Calculated properties

## amorphous oxide with a metal composition of In:Ga:Zn = 1:3:2, Zn atom (with a share of the trapped electrons; neighbours O at 1.97 and 2.02 Å; nearest metal In at 2.72 Å; 1.66 Å from the defect) at an O vacancy (charge 0; the missing O was bonded to 1 In, 1 Ga and 1 Zn; nearest metals Zn at 1.7 Å, In at 2.0 Å, Ga at 2.6 Å, Zn at 3.2 Å and Ga at 3.6 Å)
r²SCAN ΔSCF results
remark: not checked against measurements; a learned potential made the glass
ΔBE(Zn 2p) relative to the Zn mean in the defect-free film: 0.04 eV

## the gas-phase dissociative ionization e⁻ + EtPO3H2 → CH2P(O)(OH)2⁺ (rearranged) + CH3 + 2 e⁻, parent molecule: ethylphosphonic acid
CCSD(T)//ωB97X-D3(BJ) results
remark: not checked against measurements
thermochemical reaction threshold ΔE(0 K): 12.08 eV